Ag3Tl2KS3 (R-3c), gap: HSE06, wavelength: 2000, thickness: 500 / r2SCAN+rVV10 with independent particles and HSE06's gap, at 2000 nm / refractive index at 2000 nm, if that lies below the direct gap 2.90 / birefringence at 2000 nm, if that lies below the direct gap 0.206